First-principles data

crystal  space group  method  remark  enthalpy of formation [eV atom⁻¹]  experimental value
O$_{3}$RbRu  R-3m  DFT (LDA)  doubtful: it includes the strain energy of another functional's geometry  -1.60  -
S$_{3}$SeTe$_{4}$W$_{4}$  Pm  rVV10  -  -0.31  -
ZrSi5C4Ge2  P3m1  MS1  -  0.21  -
Ti6Al3CN2  Cm  DFT (r2SCAN)  -  -1.13  -
B20 CoSi  P213  DFT (LDA)  -  -0.75  formation enthalpy -100 kJ/mol (298 K)
Sn2GeSiO8  C2/m  DFT (r2SCAN)  -  -2.01  -
BiCuS$_{2}$  R-3m  r²SCAN+D4  -  -0.30  BiCuS2 (Pnma): formation enthalpy -138.2 kJ/mol (298 K, EMF)
Cd4Hg3S6Se  R3m  DFT (r2SCAN)  -  -0.57  -
As$_{4}$GaIn$_{4}$Sb  R3m  DFT (PBEsol)  -  -0.15  -
MgO$_{2}$Sr  P4/nmm  MACE-MPA-0 (machine-learned potential)  -  -2.75  -
C$_{4}$TaTi$_{2}$V  P2/m  hybrid DFT (HSE06)  doubtful: it includes the strain energy of another functional's geometry  -0.85  -
Hg$_{4}$SeTe$_{3}$  Amm2  DFT (PBEsol)  -  -0.15  -